crystal  space group  functional  electrons per atom (filled shells, Ag 4d)  band centre from the valence band top (filled shells, Ag 4d) [eV]  electrons per atom (filled shells, V 3d)  band centre from the valence band top (filled shells, V 3d) [eV]  electrons per atom (filled shells, O 2p)  band centre from the valence band top (filled shells, O 2p) [eV]
AgVOF4  P21/c  r²SCAN  9.9  -0.66  2.7  -4.79  4.5  -3.38